First-principles data

substitutional Ga on one Sc site 2.6 Å below the Sc-terminated ScSi(010) surface, unit-cell axes c < a < b by rev-vdW-DF2 (remark: run without spin, though it may be magnetic) => signed vertical distance of Ga above the clean slab's top atoms -2.84 Å, off-center displacement of Ga 0.22 Å, closest gallium–silicon contact distance 2.64 Å, closest gallium–scandium contact distance 3.22 Å, net Bader charge of Ga 0.05 e, maximum host-atom displacement 0.16 Å